We ran r2SCAN on NH4Lu2Be2F11 (space group P63) and found that its strain at the best match to GaN(0001) that keeps its symmetry is 3.7 %, its smallest cell that fits GaN(0001) within 2% is 114 Å², its strain at the best simple match to GaN(0001) that keeps its symmetry is 3.7 % and its strain at the best simple match to GaN(0001) is 3.7 %.
We ran r2SCAN on MgVSiO4 (space group Imma, orthorhombic) and found that its energy of formation is -2.82 eV/atom.
We ran r2SCAN+rVV10 on rhombohedral CaSnF6(01-12) deposited on cubic ZnSe(110) and found that its work of separation is 0.419 J/m², its shortest distance across is 2.12 Å and its interface dipole is -0.815 eV.
When Pm-3m TlBr(110) on R-3m KSmS2(10-14) is calculated with r2SCAN+rVV10, the work of separation is 0.538 J/m², the shortest distance across is 2.94 Å and the interface dipole is 0.524 eV.